We ran PBE on cubic perovskite SrTaO3 (Pm-3m) and found that its GH is 80.89 GPa, its Hill-averaged Young's modulus is 211.6 GPa, its elastic stiffness c11 is 374.1 GPa, its elastic stiffness c12 is 88.39 GPa, its elastic stiffness c44 is 54.21 GPa and its Poisson's ratio (Hill) is 0.308. When monoclinic HfZr₂Ti₃N₆ (C2/m) is calculated with r2SCAN, the cell volume per atom is 11 Å^3/atom. When tetragonal YNi₂B₂Ge (I4/mmm) is calculated with rSCAN, the computed band gap Eg is 0.0 eV. When orthorhombic BaPbSn₂O₆ (Amm2) is calculated with WC, the computed band gap Eg is 0.6 eV. Measurements on unstrained Ni2MnGa (L2_1 Heusler, Fm-3m) find a = 5.82 Å (approximate, above martensitic transformation temperature, neutron diffraction). Measurements on unstrained Ni2MnGa (L2_1, Fm-3m) find a density of 8.14 g/cm³ (powder, 295 K, X-ray density from cell with a = 5.825 A, X-ray diffraction). When cubic Heusler Ni₂MnGa (+4.5% equibiaxial strain in (111)) is calculated with PBEsol, the unit-cell parameter a is 5.847 angstrom, the crystallographic density Dx is 8.063 g/cm³, the average nearest-neighbor distance is 2.419 angstrom, the minimum first-shell distance around Ga is 2.415 angstrom, the distance from gallium to the furthest atom in its first coordination sphere is 2.570 angstrom and the strain perpendicular to the (111) plane is -1.983 %. When NaSn3 (Pm-3m) (on the lattice of NaPb3) is calculated with MACE-MPA-0 (machine-learned potential) (remark: without LO-TO splitting), the maximum zone-center phonon frequency (no LO-TO splitting) is 131 1/cm. We ran r2SCAN on Pd3Ir (C2/c) and found that its cell volume per atom is 15 Å^3/atom. When hexagonal Ti₁₂BCSi₄ (P6̄2m) (+1.6% equibiaxial strain in (0001)) is calculated with SevenNet-l3i5 (machine-learned potential), the strain energy is 5.466 meV per atom and the average in-plane normal stress (+ tensile, − compressive) is 3.692 GPa.